DFT results

According to r²SCAN+D4, CH₃Br (space group Cmc2₁, #36) has a density of 2.39 g/cm³ and an energy above competing phases of 47 meV/atom. At the r²SCAN+D3 level, EuTeS₃ (space group P2₁/m, #11) shows a largest atomic moment of 6.76 μB, a magnetisation of 0.64 T, a size of the spin polarisation at Fermi level of 74 % and a lead of parallel spins over the best other order of 2 meV per magnetic atom. According to r²SCAN+U, Al₄Mn₃CaO₁₂ (space group Im-3, #204) has a largest atomic moment of 3.29 μB, a magnetisation of 0.70 T, a size of the spin polarisation at Fermi level of 100 % and a lead of parallel spins over the best other order of 23 meV per magnetic atom. At the a study of an altermagnet's splitting in HSE06 (with r²SCAN's k-mesh correction) level, BaTbCuO₅B (space group P4bm, #100) (remark: from a coarse k-mesh) shows a mean altermagnetic splitting in HSE06 of 0.016 eV. At the r²SCAN+U level, Li2FeO3 (space group P-1) shows a density of 3.81 g/cm³ and an energy above competing phases of -2 meV/atom. According to r2SCAN, Co₇WP₂ (space group I4/mmm, #139) has a magnetisation μ0M in r2SCAN of 0.18 T. According to r²SCAN+rVV10, TaNiGa (space group Cmcm) has a density of 12.53 g/cm³, an energy above competing phases of 5 meV/atom, a cohesive energy of 5.83 eV/atom and a states at Fermi level of 0.59 per eV per atom. Measurements on Co2Si (Pnma) find a density of 7.46 g/cm³ (X-ray). At the PBE level, α-dicobalt silicide shows a density of 7.60 g/cm³, an energy above competing phases of -21 meV/atom, a cohesive energy of 5.31 eV/atom and a states at Fermi level of 0.87 per eV per atom. According to r²SCAN+rVV10, In₃CsTe₅ (space group Cm, #8) has a volume of 39.0 Å³ per atom. At the r²SCAN+rVV10 level, Sc₃CNCl₂ (space group R3m, #160) shows a density of 3.45 g/cm³, an energy above competing phases of 55 meV/atom and a cohesive energy of 5.90 eV/atom. At the HSE06 with 40% exact exchange level, AuCuK₂Cl₆ (space group I4/mmm, #139) (share: 40) shows a band gap by HSE06 with 40% exact exchange of 0.93 eV. At the r2SCAN level, Tl2VO2(AsO4) (space group Pmc21) shows a formation energy of -1.66 eV per atom. According to PBE, TaGd₂LiO₆ (space group P2₁/c, #14) has a density of 7.96 g/cm³, an energy above competing phases of 30 meV/atom and a cohesive energy of 6.68 eV/atom. According to r2SCAN, CsPH2 (space group P21/m) has a net magnetic moment of 0.00 μB per atom. According to HSEsol, ZnMgTe₂ (space group R3m, #160) has a theoretical least direct gap of 2.38 eV, a density of 4.70 g/cm³ and an energy above competing phases of 17 meV/atom. At the GW (G₀W₀@HSE06) level, PbCs₂F₆ (space group P-3m1, #164) shows a theoretical band gap of 8.04 eV. At the r²SCAN+rVV10 level, TlReOCl5 (space group Cc) shows a net magnetic moment of 0.00 μB per atom. According to rev-vdW-DF2, As₂TeSe₂ (space group C2, #5) has a volume of 27.2 Å³ per atom. According to r2SCAN, PdNaCs₇P (space group Cmcm, #63) has a density of 2.10 g/cm³, an energy above competing phases of 37 meV/atom and a cohesive energy of 1.48 eV/atom. According to r²SCAN+U+rVV10, CrCs₂F₄ (space group P2₁/c, #14) (remark: the magnetic order is undecided) has a net magnetic moment of 0.00 μB per atom. According to r2SCAN, OsTeSe (space group P2₁3, #198) has a density of 10.97 g/cm³, an energy above competing phases of 25 meV/atom and a cohesive energy of 4.49 eV/atom. According to r²SCAN+U, Ni₃La₂Ba₄O₁₀ (space group Fmmm, #69) has a net magnetic moment of 0.00 μB per atom. According to r2SCAN, NiGaV3Se8 (space group R3m) has a volume of 20.8 Å³ per atom. According to r2SCAN, Ga₈CeRb (space group Cmmm, #65) has a volume of 21.1 Å³ per atom.